First-principles data

product complex of the gas-phase ligand exchange Ir(acac)(cod) + BCl3 → Ir(cod)Cl + BCl2OC(CH3)(CHC(CH3)(O)), singlet; acac: acetylacetonate, cod: 1,5-cyclooctadiene by ωB97X-D3(BJ) → length of the Ir–O bond that is cleaved in the reaction 3.18 Å, Mayer bond order of the Ir–O bond broken in the reaction 0.00, length of the B–Cl bond that is cleaved in the reaction 3.69 Å, Mayer bond order of the B–Cl bond broken in the reaction 0.00, d(Ir–Cl) for the bond formed by the reaction 2.35 Å, Mayer bond index of the Ir-Cl bond that the reaction creates 0.69